{"compound": "Ba3Si4B4O17", "space_group": "P1", "method": "r2SCAN+U, at the ground state's structure", "estimated depth of Eu²⁺'s 5d level below the conduction band [eV]": 0.68}